DFT results

We ran B3LYP-D4/C-PCM with no outer waters on [Au(C₂H₄NO₂)(OH)(H₂O)]+ in water (square planar, singlet, ligand bound by 1 amine N and 1 carboxyl O; ligand, in any protonation state: glycinate) and found that its Au–N_amine bond distance is 2.014 Å, its Au-O(carboxy) bond length is 2.018 Å, its Au–OH bond length is 1.968 Å and its Au–O(water) bond distance is 2.065 Å.